Ho2HfO4Br2 (space group Ccce) by GGA-PBE -> density 7.08 g/cm^3, energy relative to the most stable decomposition products 47 meV atom⁻¹